DFT results

compound, space group, theory, remark, enthalpy of formation [eV/atom]
Ca₃Ni₂O₅, "Cmmm, no. 65", DFT-PBEsol, -, -2.12
RbBaP, "F4̄3m, no. 216", BLYP, -, -0.86
FePd, "R3̄m, no. 166", DFT-PBEsol, -, 0.03
Ca₄AgGeN₂, "Amm2, no. 38", DFT-HSE06, doubtful: it includes the strain energy of another functional's geometry, -0.62